Computed values

Ge (Fd-3m) with N on 3.12% of the Ge sites (1.4×10²¹ cm⁻³), periodic array of neutral dopants, at the undoped r2SCAN lattice, no spin-orbit coupling, conduction band edge taken at L
functional: HSE06 on r²SCAN geometries
remark: not checked against measurements; its carriers are neither clearly free nor bound
calculated center of gravity of the in-gap impurity band relative to the valence-band maximum: 0.62 eV
calculated minimum energy E_min of the impurity-derived gap states (vs. VBM): -0.17 eV
calculated in-gap impurity band top (VBM = 0): 0.85 eV
in-gap impurity band (IB) occupancy: 50 %
proportion of the impurity-induced gap states residing on nitrogen: 11 %
contribution of the atoms neighboring N to the in-gap impurity band: 33 %

R3m InGaZnO4 with 11.1% of the Ga atoms replaced by Sb (1.4×10²¹ cm⁻³), Ga/Zn layer-ordered crystal, periodic neutral dopants, pristine r2SCAN cell, no SOC
functional: r2SCAN meta-GGA
remark: not checked against measurements
calculated center of gravity of the in-gap impurity band relative to the valence-band maximum: 1.61 eV
calculated minimum energy E_min of the impurity-derived gap states (vs. VBM): 1.04 eV
calculated in-gap impurity band top (VBM = 0): 1.75 eV
in-gap impurity band (IB) occupancy: 100 %
proportion of the impurity-induced gap states residing on antimony: 29 %
contribution of the atoms neighboring Sb to the in-gap impurity band: 46 %